DFT results

DFT-r2SCAN gives Sn₄Ir₂Ca₃ (space group C2/m, #12) a volume of 25.0 Å³/atom.